First-principles data

At the r2SCAN+rVV10 level, C19H13N (C2/c) shows an electron occupation of the 2p subshell per carbon atom of 2.8, an occupied C 2p band center relative to the valence band maximum of -5.21 eV, an electron occupation of the 1s subshell per hydrogen atom of 0.7, an occupied H 1s band center relative to the valence band maximum of -6.31 eV, an electron occupation of the 2p subshell per nitrogen atom of 3.6 and an occupied N 2p band center relative to the valence band maximum of -4.11 eV.
According to r2SCAN+rVV10, Y2Ti2O5Te2 (I4/mmm) has an electric field gradient (EFG) V$_{zz}$ at yttrium nuclei of 4.27 ×10²¹ V/m², a quadrupole asymmetry parameter for yttrium of 0.00, an electric field gradient (EFG) V$_{zz}$ at titanium nuclei of 2.78 ×10²¹ V/m², a quadrupole asymmetry parameter for titanium of 0.00, an unsigned quadrupole coupling constant (QCC) of Ti of 16.6 MHz and a max. NQR freq. (Ti) of 3.56 MHz.
According to r2SCAN+rVV10 shifted to the HSE06 gap, orthorhombic RbSb (P2$_1$2$_1$2$_1$) has a calculated absorption onset energy minus bandgap of 0.03 eV, an absorption threshold for vertical transitions at α = 10 μm⁻¹ of 1.92 eV, a 589 nm absorption coefficient due to k-conserving transitions of 13 per μm and a theoretical maximum power conversion efficiency of a 0.5 μm thick solar cell from direct absorption of 31.7 %.
According to r2SCAN+rVV10, Cs6TiS4 (P63mc) has a mean net atomic charge of Cs from Bader analysis of 0.70 e, a mean net atomic charge of Ti from Bader analysis of 1.62 e and a mean net atomic charge of S from Bader analysis of -1.39 e.
At the r2SCAN+U shifted to the HSE06 gap level, monoclinic RbCr$_3$O$_5$ (C2/m) shows an index of refraction at 589 nm along a principal axis tilted 13° from a of 2.06, an index of refraction at 589 nm for light polarized 21° from the c-axis of 2.10 and a refractive index along the b axis at 589 nm of 2.16.
At the r2SCAN level, orthorhombic BaMg$_7$Zn$_5$ (Imm2) shows a Re ε$_r$ at 633 nm wavelength of -26 and an imaginary part of the dielectric function at 633 nm of 23.
At the r2SCAN level, orthorhombic LaY$_3$Al$_2$ (Pmc2$_1$) shows a stiffness coefficient c$_{11}$ of 86.9 GPa, a stiffness coefficient c$_{12}$ of 52.0 GPa, a stiffness coefficient c$_{13}$ of 30.4 GPa, a stiffness coefficient c$_{22}$ of 81.2 GPa, a stiffness coefficient c$_{23}$ of 29.0 GPa and a stiffness coefficient c$_{33}$ of 75.6 GPa.
According to r2SCAN, Remeika phase Nd$_3$Ir$_4$Sn$_{13}$ (Pm$\bar{3}$n) has an electron occupation of the 5d subshell per neodymium atom of 2.3, a centroid of the occupied Nd 5d PDOS (E$_F$ = 0) of -2.91 eV, an electron occupation of the 5d subshell per iridium atom of 8.2, a centroid of the occupied Ir 5d PDOS (E$_F$ = 0) of -3.14 eV, an electron occupation of the 5s subshell per tin atom of 1.5 and a centroid of the occupied Sn 5s PDOS (E$_F$ = 0) of -7.48 eV.
At the r2SCAN+rVV10 level, orthorhombic FrEuSiS$_4$ (P2$_1$2$_1$2$_1$) shows an electron occupation of the 5d subshell per europium atom of 1.7, an electron occupation of the 4f subshell per europium atom of 6.4, an occupied Eu 4f band center relative to the valence band maximum of -0.94 eV, an electron occupation of the 3p subshell per silicon atom of 2.2, an electron occupation of the 3p subshell per sulfur atom of 4.7 and an occupied S 3p band center relative to the valence band maximum of -1.77 eV.
At the r2SCAN level, orthorhombic Mg$_2$ZrPd$_2$ (Cmmm) shows a mean atoms-in-molecules (AIM) basin volume for Mg of 11.8 Å^3, a mean atoms-in-molecules (AIM) basin volume for Zr of 14.3 Å^3 and a mean atoms-in-molecules (AIM) basin volume for Pd of 28.6 Å^3.
At the r2SCAN+rVV10 level, CaGa2I8 (C2/m) shows a minimum gallium–iodine bond distance d$_{min}$ of 2.52 Å and a minimum calcium–iodine bond distance d$_{min}$ of 3.11 Å.
At the r2SCAN+rVV10 level, orthorhombic TlPbGaS$_3$ (Cmcm) shows a calculated direct gap E$_g$,dir with spin-orbit coupling included of 1.19 eV.
According to r2SCAN, trigonal CdCoIO$_6$ (P312) has an effective mass of electrons in the (001) plane of 0.51 mₑ and a m$_e$* along c of 0.42 mₑ.
At the r2SCAN+rVV10 level, C7H11N3O2S (P-1) shows a stiffness coefficient c$_{45}$ of -2.1 GPa, a stiffness coefficient c$_{46}$ of 0.2 GPa and a stiffness coefficient c$_{56}$ of 0.3 GPa.
At the r2SCAN level, orthorhombic LaNi$_2$GaN (Cmcm) shows a density of states at the Fermi energy of 0.53 per eV per atom.
At the r2SCAN level, monoclinic La$_3$NiIn (C2/m) shows an electron occupation of the 5d subshell per lanthanum atom of 2.3, a centroid of the occupied La 5d PDOS (E$_F$ = 0) of -1.44 eV, an electron occupation of the 4f subshell per lanthanum atom of 0.1, a centroid of the occupied La 4f PDOS (E$_F$ = 0) of -1.20 eV, an electron occupation of the 3d subshell per nickel atom of 8.8 and a centroid of the occupied Ni 3d PDOS (E$_F$ = 0) of -2.02 eV.
According to r2SCAN+rVV10, monoclinic NiSe$_4$ (P2$_1$/c) has an electric field gradient (EFG) V$_{zz}$ at nickel nuclei of 2.85 ×10²¹ V/m², a quadrupole asymmetry parameter for nickel of 0.67, an unsigned quadrupole coupling constant (QCC) of Ni of 11.2 MHz and a max. NQR freq. (Ni) of 5.98 MHz.
According to r2SCAN, orthorhombic Sc$_2$Fe$_3$Si (Amm2) has a nearest-neighbour Fe–Fe distance of 2.47 Å, a nearest-neighbour Si–Si distance of 2.50 Å and a minimum scandium–iron bond distance d$_{min}$ of 2.85 Å.
At the r2SCAN level, Ca2IrIn3 (P63/mmc) shows an interband contribution to ε$_2$ at 3 eV of 11 and an interband contribution to ε$_2$ at 5 eV of 7.4.
At the r2SCAN level, monoclinic KY$_2$NbO$_6$ (C2/m) shows a mean atomic volume of 13.9 A^3/atom.
According to r2SCAN+U, MnCrSbF6 (C2/c) has a hole effective mass m$_h$* at 17° to the [101] axis of 12 mₑ and a hole effective mass along b of 15 mₑ.
At the r2SCAN level, monoclinic K$_3$(AsF$_6$)Cl$_2$ (C2/m) shows an E$_{hull}$ of 59 meV per atom, a cohesive energy of the solid of 3.56 eV atom⁻¹ and a volumetric mass density of 2.42 g/cc.
At the r2SCAN level, orthorhombic Y$_5$Co$_2$Sb (Fmmm) shows an electric field gradient (EFG) V$_{zz}$ at antimony nuclei of -3.67 ×10²¹ V/m², a quadrupole asymmetry parameter for antimony of 0.27, an unsigned quadrupole coupling constant (QCC) of Sb of 48.2 MHz and a max. NQR freq. (Sb) of 14.3 MHz.
At the r2SCAN+rVV10 level, monoclinic Tl$_3$Bi$_2$InS$_6$ (C2/m) shows a splitting of the top two valence bands of 0.25 eV.
At the r2SCAN+rVV10 level, orthorhombic NaPbBi (Cmc2$_1$) shows a Re ε$_r$ at 633 nm wavelength of 7.1 and an imaginary part of the dielectric function at 633 nm of 25.
According to r2SCAN, orthorhombic Cu$_2$IrO$_6$ (Pnnm) has a ratio of absorption cross-section to particle volume for a small sphere suspended in water at wavelengths of 400 to 700 nm of 30 μm²/μm³ and a ratio of absorption cross-section to particle volume for a small sphere suspended in water at wavelengths of 700 to 1350 nm of 5.8 μm²/μm³.
At the r2SCAN shifted to the HSE06 gap level, orthorhombic Th$_2$H$_2$Se$_3$ (Immm) shows an a-axis refractive index at 589 nm of 3.05, a refractive index along the b axis at 589 nm of 3.14 and a refractive index for 589 nm light polarised parallel to the c-axis of 3.21.
At the r2SCAN+rVV10 level, tetragonal Ba$_2$ScAg$_3$Bi$_4$ (P$\bar{4}$m2) shows a bulk modulus B$_0$ of 49 GPa.
At the HSE06 level, triclinic C$_6$H$_9$N$_{15}$O$_4$ (P$\bar{1}$) shows a calculated smallest direct band-gap energy E$_g$,dir of 2.33 eV and a calculated E$_{gap}$ with SO coupling of 2.30 eV.
At the r2SCAN level, trigonal Rb$_3$Ag$_2$PdF$_9$ (P$\bar{3}$m1) shows a mean atoms-in-molecules (AIM) basin volume for Rb of 24.8 Å^3, a mean atoms-in-molecules (AIM) basin volume for Ag of 15.4 Å^3, a mean atoms-in-molecules (AIM) basin volume for Pd of 12.2 Å^3 and a mean atoms-in-molecules (AIM) basin volume for F of 14.3 Å^3.
At the r2SCAN shifted to the HSE06 gap level, rhombohedral Fr$_3$(B$_{12}$H$_{12}$)Br (R$\bar{3}$m) shows an absorption threshold for vertical transitions at α = 1 μm⁻¹ of 5.73 eV, a calculated absorption onset energy minus bandgap of 0.07 eV, an absorption threshold for vertical transitions at α = 10 μm⁻¹ of 6.94 eV, a 589 nm absorption coefficient due to k-conserving transitions of 0.00 per μm and a theoretical maximum power conversion efficiency of a 0.5 μm thick solar cell from direct absorption of 0.0 %.
At the r2SCAN level, orthorhombic Cr$_5$MnCo$_6$ (Cmmm) shows a Mn magnetic moment of 3.16 μ_B.